{"compound": "Ti(SeO3)2", "space_group": "No. 147", "method": "r²SCAN+rVV10", "density ρ [g/cm3]": 4.01, "E_hull (compound itself excluded from the hull) [meV atom⁻¹]": 46, "crystal binding energy relative to isolated atoms [eV/atom]": 4.68}
{"compound": "CNOF5", "space_group": "No. 1", "method": "rev-vdW-DF2", "density ρ [g/cm3]": 1.94, "E_hull (compound itself excluded from the hull) [meV atom⁻¹]": 11}
{"compound": "Sb3AsO6", "space_group": "P1", "method": "rev-vdW-DF2", "density ρ [g/cm3]": 5.16, "E_hull (compound itself excluded from the hull) [meV atom⁻¹]": 21}
{"compound": "NbPSe", "space_group": "No. 71", "method": "r²SCAN+rVV10", "density ρ [g/cm3]": 6.44, "E_hull (compound itself excluded from the hull) [meV atom⁻¹]": 40, "crystal binding energy relative to isolated atoms [eV/atom]": 5.20, "N(EF) [per eV per atom]": 0.36}